{"compound": "bare Ru(0001)", "system": "reaction Ti(NMe2)4 → C8H23N4Ti* + H* (by C-H scission; Ti(NMe2)4 = tetrakis(dimethylamido)titanium) at a full inhibitor layer of butanethiol (bound by BuSH → C4H9S* + ½ H2; 5.7 per nm²), 1.57 nm² cell, gas at 10 Pa", "method": "transition-state theory on optB88-vdW//r²SCAN+rVV10", "remark": "not checked against measurements; a surface atom is drawn up, over an unknown barrier; from a constrained structure, not a true saddle; the final products' energy is unknown; with estimated vibrations", "lg(r_net / s⁻¹) per site, competing pathways excluded, T = 150 °C": -55.8, "lg(r_net / s⁻¹) per site, competing pathways excluded, T = 250 °C": -46.5, "lg(r_net / s⁻¹) per site, competing pathways excluded, T = 350 °C": -40.1}
{"compound": "amorphous HfO2 film surface with an areal OH density of 6.7/nm²", "system": "reaction [C5H7O2]* + Ru(EtCp)2 → EtCp* + [C5H7O2]Ru(EtCp)* (Ru(EtCp)2 = bis(ethylcyclopentadienyl)ruthenium) at a full inhibitor layer of acetylacetone (enol) (bound by Hacac + OH* → C5H7O2* + H2O; 3.3 per nm²), less one molecule per cell,, 1.19 nm² supercell, gas pressure 10 Pa", "method": "transition-state theory on HSE06-D3(BJ)//r²SCAN+rVV10", "remark": "not checked against measurements; crowded by its periodic images; from a constrained structure, not a true saddle; one patch of a glass that a learned potential made; the final products' energy is unknown; with estimated vibrations", "lg(r_net / s⁻¹) per site, competing pathways excluded, T = 150 °C": -56.0, "lg(r_net / s⁻¹) per site, competing pathways excluded, T = 250 °C": -45.7, "lg(r_net / s⁻¹) per site, competing pathways excluded, T = 350 °C": -38.6}
{"compound": "amorphous Al2O3 film surface with an areal OH density of 7.2/nm²", "system": "reaction [C11H19O2]* + MoO2Cl2 → Cl* + [C11H19O2]MoO2Cl* at a full inhibitor layer of 2,2,6,6-tetramethyl-3,5-heptanedione (enol) (bound by Hthd + OH* → C11H19O2* + H2O; 1.8 per nm²), less one molecule per cell,, 1.11 nm² supercell, gas pressure 10 Pa", "method": "transition-state theory on r²SCAN+rVV10", "remark": "not checked against measurements; in the adsorbed product the ligand only bridges to the surface; one patch of a glass that a learned potential made; the product can fall back, so it assumes a further step that takes 1 s; the slab has a lower form; with estimated vibrations", "lg(r_net / s⁻¹) per site, competing pathways excluded, T = 250 °C": -6.1, "lg(r_net / s⁻¹) per site, competing pathways excluded, T = 400 °C": -6.0, "lg(r_net / s⁻¹) per site, competing pathways excluded, T = 550 °C": -7.3}
{"compound": "a-Si3N4 with an areal density of 4.3 per nm² for NH2 and 4.3 per nm² for NH", "system": "reaction N-H* + Ru(C6H6)(chd) → N-Ru(C6H6)(chd·H)* (Ru(C6H6)(chd) = (benzene)(1,3-cyclohexadiene)ruthenium) at a full inhibitor layer of acetic acid (bound by AcOH + NH2* → C2H3O2* + NH3; 4.3 per nm²), 1.16 nm² supercell, gas pressure 10 Pa", "method": "transition-state theory on r²SCAN+rVV10", "remark": "not checked against measurements; a spectator ligand has slipped on or left its metal; its edge-sharing tetrahedra may be unusually reactive; one patch of a glass that a learned potential made; the product can fall back, so it assumes a further step that takes 1 s; the slab has a lower form; with estimated vibrations", "lg(r_net / s⁻¹) per site, competing pathways excluded, T = 150 °C": -26.4, "lg(r_net / s⁻¹) per site, competing pathways excluded, T = 250 °C": -24.3, "lg(r_net / s⁻¹) per site, competing pathways excluded, T = 350 °C": -22.9}
{"compound": "clean (100) surface of TiN", "system": "reaction MoO2Cl2 → MoO2Cl2* (between the inhibitors) at a full inhibitor layer of butylamine (bound by BuNH2 → C4H10N* + ½ H2; 5.6 per nm²), 1.78 nm² supercell, gas pressure 10 Pa", "method": "transition-state theory on rev-vdW-DF2//r²SCAN+rVV10", "remark": "not checked against measurements; from a constrained structure, not a true saddle; the top may be a constrained point on the way into the layer; with estimated vibrations", "lg(r_net / s⁻¹) per site, competing pathways excluded, T = 250 °C": -3.4, "lg(r_net / s⁻¹) per site, competing pathways excluded, T = 400 °C": -2.7, "lg(r_net / s⁻¹) per site, competing pathways excluded, T = 550 °C": -2.3}
{"compound": "methylated amorphous SiO2 (a model of SiOCH), with 2.8 Si-CH3 and 1.4 OH per nm², carrying the product of O-H* + RuCp2 → O-Ru(C5H5)* + CpH", "system": "reaction Ru(C5H5)* + H2 → RuH(C5H5)* + H* (with that H on an atom that held the fragment), 1.45 nm² cell, gas at 10 Pa", "method": "transition-state theory on optB88-vdW//r²SCAN+rVV10", "remark": "not checked against measurements; one patch of a glass that a learned potential made; the product can fall back, so it assumes a further step that takes 1 s; the slab may have a lower form", "lg(r_net / s⁻¹) per site, competing pathways excluded, T = 150 °C": -17.9, "lg(r_net / s⁻¹) per site, competing pathways excluded, T = 250 °C": -16.4, "lg(r_net / s⁻¹) per site, competing pathways excluded, T = 350 °C": -15.4, "lg(r_net / s⁻¹) per site, competing pathways excluded, T = 450 °C": -14.7}
{"compound": "bare tungsten(110)", "system": "reaction [C4H12NSi]* + Zr(NMe2)4 → NMe2* + [C4H12NSi]Zr(NMe2)3* (Zr(NMe2)4 = tetrakis(dimethylamido)zirconium) at a full inhibitor layer of bis(dimethylamino)dimethylsilane (bound by SiMe2(NMe2)2 → SiC4H12N* + C2H6N*; 1.3 per nm²), 1.48 nm² supercell, gas pressure 10 Pa", "method": "transition-state theory on r²SCAN+rVV10", "remark": "not checked against measurements; from a constrained structure, not a true saddle; the final products' energy is unknown; with estimated vibrations", "lg(r_net / s⁻¹) per site, competing pathways excluded, T = 150 °C": -31.7, "lg(r_net / s⁻¹) per site, competing pathways excluded, T = 250 °C": -27.0, "lg(r_net / s⁻¹) per site, competing pathways excluded, T = 350 °C": -23.8}
{"compound": "bare Mo(110)", "system": "reaction MoF6 → MoF4* + F* + F*, 1.12 nm² cell, gas at 10 Pa", "method": "transition-state theory on r²SCAN+rVV10", "remark": "this method missed its lab check on sticking probabilities; an upper limit; no saddle was found", "lg(r_net / s⁻¹) per site, competing pathways excluded, T = 150 °C": 4.2, "lg(r_net / s⁻¹) per site, competing pathways excluded, T = 250 °C": 4.2, "lg(r_net / s⁻¹) per site, competing pathways excluded, T = 350 °C": 4.2, "lg(r_net / s⁻¹) per site, competing pathways excluded, T = 450 °C": 4.1}
{"compound": "bare copper(111)", "system": "reaction [C6H6N]* + HfCp(NMe2)3 → NMe2* + [C6H6N]Hf(C5H5)(NMe2)2 (HfCp(NMe2)3 = (cyclopentadienyl)tris(dimethylamido)hafnium) at a full inhibitor layer of aniline (bound by aniline → C6H6N* + ½ H2; 5.4 per nm²), 1.48 nm² supercell, gas pressure 10 Pa", "method": "transition-state theory on r²SCAN+rVV10", "remark": "not checked against measurements; a surface atom is drawn up, over an unknown barrier; an inhibitor lifts off the surface, over an unknown barrier; from a constrained structure, not a true saddle; the final products' energy is unknown; with estimated vibrations", "lg(r_net / s⁻¹) per site, competing pathways excluded, T = 150 °C": -31.7, "lg(r_net / s⁻¹) per site, competing pathways excluded, T = 250 °C": -26.2, "lg(r_net / s⁻¹) per site, competing pathways excluded, T = 350 °C": -22.4}